{"formula": "MgZn3O4", "sg": "Cm", "case": "(010) surface, 4.9 Å film", "xc": "RPBE", "conduction band minimum below the vacuum level [eV]": 3.10}